Computed values

DD-PBE0 on HSE06 geometries predicts that Rh$_{\mathrm{i}}$ in monoclinic hafnium(IV) oxide (P2$_{1}$/c, monoclinic) (charge 0, spin 1/2, about C1 symmetry, nucleus: Hf with 7 O at 2.04 to 2.24 Å, 4.05 Å from the atom with the most spin) (remark: this charge is never the stable one) has a Voronoi spin population of the atom of 0.006 electrons.